Calculated properties

| Formula | Case | Method | Remark | Result |
|---|---|---|---|---|
| amorphous In-Zn oxide (In:Zn = 1:2) | O atom (bonded to 1 In and 3 Zn at 1.92 to 2.22 Å), defect-free, quenched sample 5 | HSE06 on r2SCAN geometries | such values missed their lab check; a learned potential made the glass | nuclear quadrupole coupling constant C_Q of ¹⁷O 0.89 MHz |
| amorphous In-Ga-Zn oxide (In:Ga:Zn = 3:2:1) | O atom (bonded to 2 In and 1 Ga; to 3 In and 1 Ga without the defect; 2.47 Å from the defect) at interstitial H (charge -1; as H on metal; nearest metals In at 1.8 Å, Ga at 1.9 Å, Ga at 2.3 Å, In at 2.6 Å and Ga at 3.7 Å) | r2SCAN | such values missed their lab check; a learned potential made the glass; usually not the lowest form at this charge; includes a lasting rearrangement of the glass | nuclear quadrupole coupling constant C_Q of ¹⁷O 4.01 MHz; quadrupolar asymmetry parameter ηQ 0.50 |
| amorphous InGaZnO_x (In/Ga/Zn molar ratio 4/1/1) | O atom (bonded to 4 In; 3.36 Å from the defect) at an O vacancy with one H 2.6 Å away (charge -1; as H on metal; the missing O was bonded to 3 In and 1 Zn; the metals nearest to the vacant site are Ga at 1.7 Å, In at 1.7 Å, In at 2.5 Å, In at 2.9 Å and Zn at 3.2 Å) | r2SCAN | such values missed their lab check; a learned potential made the glass; metals trap two of the electrons, and in HSE06 such forms are almost never as stable as charge +1 | nuclear quadrupole coupling constant C_Q of ¹⁷O -2.12 MHz; quadrupolar asymmetry parameter ηQ 0.28 |
| amorphous In-Ga-Zn oxide (In:Ga:Zn = 2:1:3) | O atom (bonded to 1 In, 1 Ga and 2 Zn at 1.90 to 2.20 Å), defect-free, quenched sample 6 | HSE06 on r2SCAN geometries | such values missed their lab check; a learned potential made the glass | nuclear quadrupole coupling constant C_Q of ¹⁷O 2.47 MHz |
| amorphous In-Zn-O with In:Zn = 2:1 | O atom (bonded to 2 In and 2 Zn; 2.84 Å from the defect) at an O vacancy holding one H (charge +1; as H on metal; the missing O was bonded to 3 In and 1 Zn; nearest metals In at 2.1 Å, Zn at 2.4 Å, In at 2.6 Å, In at 2.7 Å and In at 3.0 Å) | HSE06 on r2SCAN geometries | such values missed their lab check; a learned potential made the glass; includes a lasting rearrangement of the glass | nuclear quadrupole coupling constant C_Q of ¹⁷O -2.06 MHz |
| amorphous In-Ga-Zn oxide (In:Ga:Zn = 2:3:1) | O atom (bonded to 3 Ga; 3.01 Å from the defect) at an O vacancy holding one H (charge +1; as H on metal; the missing O was bonded to 2 In and 2 Ga; nearest metals Ga at 1.9 Å, Ga at 2.2 Å, In at 2.4 Å, In at 2.4 Å and Zn at 3.5 Å) | LAK on r2SCAN geometries | such values missed their lab check; a learned potential made the glass | nuclear quadrupole coupling constant C_Q of ¹⁷O 4.95 MHz |
| amorphous In-Ga-O with In:Ga = 2:1 | O atom (bonded to 3 Ga; 2.67 Å from the defect) at an O vacancy holding two H (charge 0; as two H on metals; the missing O was bonded to 2 In and 2 Ga; nearest metals Ga at 2.0 Å, Ga at 2.0 Å, In at 2.6 Å, In at 2.6 Å and Ga at 3.5 Å) | HSE06 on r2SCAN geometries | such values missed their lab check; a learned potential made the glass | nuclear quadrupole coupling constant C_Q of ¹⁷O 5.44 MHz |
| amorphous In-Ga oxide (In:Ga = 1:5) | O atom (bonded to 1 In and 2 Ga; 3.17 Å from the defect) at interstitial H (charge +1; as a hydroxyl; nearest metals Ga at 2.4 Å, Ga at 2.5 Å, Ga at 2.6 Å, In at 2.8 Å and Ga at 2.8 Å) | LAK on r2SCAN geometries | such values missed their lab check; a learned potential made the glass | nuclear quadrupole coupling constant C_Q of ¹⁷O 4.78 MHz |